DFT results

r2SCAN molecular dynamics predicts that the recoil ejection of NH from the surface of β-Si3N4(0001) with 6.0 F and 6.0 NH per nm² (kick along the outward normal to the group NH as a whole, which has 2 N-Si bonds to the surface and whose N lies 1.32 Å below the highest atom, 1.50 nm² cell at 0 K, one trajectory after a recoil of 12.06 eV) has a kinetic energy of the NH centre-of-mass motion normal to the surface after 65.06 fs of 0.53 eV, a kinetic energy of the NH centre-of-mass motion normal to the surface after 84.9 fs of 0.47 eV and a kinetic energy of the NH centre-of-mass motion normal to the surface after 105.01 fs of 0.47 eV.